First-principles data

beta-P<sub>4</sub>Ru(001) surface, 4.7-Å-thick slab
functional: LDA
remark: doubtful: it includes the strain energy of another functional's geometry
specific surface energy: 1.80 J/m²

NiCu2 (Fm-3m), (111) surface, 15.9 Å film
functional: LDA
remark: doubtful: it includes the strain energy of another functional's geometry
specific surface energy: 1.32 J/m²

orthorhombic Pd-Au-Sn compound PdAuSn<sub>8</sub>(100) surface (C222), 6.6-Å-thick slab
functional: LDA
specific surface energy: 0.64 J/m²

ScTaFeCo (P4mm), (110) surface, 8.7 Å film
functional: PBE
specific surface energy: 1.93 J/m²